Ru(CH3NC(CH3)NCH2)(Me-amd)(CO)2 adsorbed on Ru(10-15), Me-amd: N,N'-dimethylacetamidinate
functional: r2SCAN+rVV10//rev-vdW-DF2
remark: the same calculation in rev-vdW-DF2 missed its lab check; some starts fell apart, so it may be short-lived
formation energy referenced to solid Ru and gas-phase CH<sub>4</sub>, NH<sub>3</sub>, H<sub>2</sub>O and H<sub>2</sub>: 8.90 eV

non-crystalline Al<sub>2</sub>O<sub>3</sub> with 7.2 surface OH groups per square nanometer, reaction O-H* + CoCp2 → O-Co(C5H5)* + CpH (CoCp2 = bis(cyclopentadienyl)cobalt), surface cell area 1.11 nm²
functional: HSE06-D3(BJ)//r2SCAN+rVV10
remark: not checked against measurements; its electronic state is in doubt; one patch of a glass that a learned potential made; the slab has a lower form
ΔE<sub>rxn</sub> (separated reactants → separated products): 0.23 eV
desorption energy E<sub>des</sub> of the gas-phase product: 0.18 eV

organosilicate glass (SiCOH) with one methyl group to three Si (modelled as Si30C10O55H30), reaction Si-CH3 + HF → Si-F + CH4 of one molecule with one Si-CH3 bond, at one 1.83 Å bond picked for a low transition state, with the attacked Si bonded to 3 O and 1 C, and the leaving C to 3 H and 1 Si at angles of 109°, 111° and 113° to the bond
functional: rev-vdW-DF2 on r2SCAN+rVV10 geometries
remark: not checked against measurements; the glass is a bond-switching model
relative energy ΔE of the reactant complex (free gas + empty glass = 0): -0.28 eV

loss of the cyclo-CCHCHCHCH ligand from Rh(cyclo-CCHCHCHCH)(C<sub>2</sub>H<sub>4</sub>)<sub>2</sub>* to the Rh(211) surface, leaving Rh(C<sub>2</sub>H<sub>4</sub>)<sub>2</sub>*
functional: RPBE//rev-vdW-DF2
remark: this method puts whole depositions too far uphill; a pose with a barely broken bond is lower
reaction energy with each species adsorbed separately: -0.04 eV

gaseous GaF3(CO), name: carbonyltrifluorogallium
functional: r2SCAN-D4//ωB97X-D3(BJ)
remark: not checked against measurements
ionisation energy (vertical): 13.00 eV
vertical first electron affinity: 0.47 eV
EA (adiabatic): 1.99 eV
vertical photodetachment energy of the anion: 3.13 eV

H-covered Si(001)-2×1 with rebonded SB steps, reaction SiCl4(g) + H* → SiCl3* + HCl(g) (exchange with a surface group; the two bonds swap partners) at a surface Si atom that is rebonded to a step, 4.73 nm² cell
functional: transition-state theory on ωB97M-V//r2SCAN+rVV10
remark: not checked against measurements; a lower path may exist
log rate (base 10, s⁻¹ per free site) with the gas at 1 Torr as the initial state, at 400 °C: -10.6
log rate (base 10, s⁻¹ per free site) with the gas at 1 Torr as the initial state, at 600 °C: -7.5
log rate (base 10, s⁻¹ per free site) with the gas at 1 Torr as the initial state, at 800 °C: -5.5
log rate (base 10, s⁻¹ per free site) with the gas at 1 Torr as the initial state, at 1000 °C: -4.1
log10 k (s⁻¹) for barrier crossing from the adsorbed state, 400 °C: -3.0
log10 k (s⁻¹) for barrier crossing from the adsorbed state, 600 °C: 0.7

gaseous LaCl3(NHMe2)⁻, doublet, anion of: trichloro(dimethylamine)lanthanum
functional: ωB97X-D3(BJ)
zero-point vibrational energy: 2.652 eV

hydroxylated β-Ga<sub>2</sub>O<sub>3</sub> substrate, (010) face, OH site density 5.8 nm^-2 (terminal) and 5.8 nm^-2 (bridging), reaction O-GaMe2* + O3 → O-GaMe(OOOMe)* (oxidant's insertion; following O-H* + GaMe3 → O-GaMe2* + CH4; the grafted Ga is bonded to one O and one OH of the surface), 1.37 nm² supercell
functional: r2SCAN+rVV10
remark: not checked against measurements
reaction energy with the separated reactants as the zero of energy, to the product: -3.59 eV

gaseous BH2OCH(CH2N(CH3)2)(CH3), 10 Pa in 100 Pa N<sub>2</sub>
functional: unimolecular rate theory on r2SCAN-D4//PBE0-D3(BJ)
remark: the same calculation in ωB97M-V missed its lab check on main-group rates; faster routes may be missing
log10 of an upper bound on the summed rates of all one-step unimolecular decomposition channels in s⁻¹ at 100 °C: -14.4
log10 of an upper bound on the summed rates of all one-step unimolecular decomposition channels in s⁻¹ at 200 °C: -7.1
log10 of an upper bound on the summed rates of all one-step unimolecular decomposition channels in s⁻¹ at 300 °C: -2.4
log10 of an upper bound on the summed rates of all one-step unimolecular decomposition channels in s⁻¹ at 400 °C: 1.0
temperature where the upper bound to the summed rate of one-step unimolecular decomposition pathways equals 0.01 s⁻¹: 310 °C

the gas-phase dissociation SiH3(OEt) → SiH2(OEt) + H
functional: B2GP-PLYP-D3(BJ)//ωB97X-D3(BJ)
remark: not checked against measurements
BDE at 0 K: 3.84 eV

single gas-phase pair of neutral N and Al atoms, lowest state found, referenced to the free atoms
functional: scalar-relativistic r2SCAN
remark: not checked against measurements
potential energy of interaction with the atoms 0.3 Å apart: 979.6 eV
potential energy of interaction with the atoms 0.35 Å apart: 679.5 eV
potential energy of interaction with the atoms 0.4 Å apart: 480.1 eV
potential energy of interaction with the atoms 0.45 Å apart: 345.8 eV
potential energy of interaction with the atoms 0.5 Å apart: 254.0 eV
potential energy of interaction with the atoms 0.6 Å apart: 145.1 eV

gas-phase electron–TiF<sub>2</sub>Cl<sub>2</sub> collision process yielding the TiFCl<sub>2</sub>⁺ fragment ion, a neutral F atom and 2 free electrons
functional: r2SCAN-D4//ωB97X-D3(BJ)
remark: not checked against measurements
thermochemical threshold at 0 K: 14.63 eV